Simulation summary

Ni2In3 (P-3m1), Ta substituting for In (6-fold site), 1 in 18 | PET-OMAD-S (machine-learned potential) | energy of substitution 0.73 eV
LuBiO3 (R3c), (11-20) surface, 11.8 Å film | HISS | calculated energy gap 4.20 eV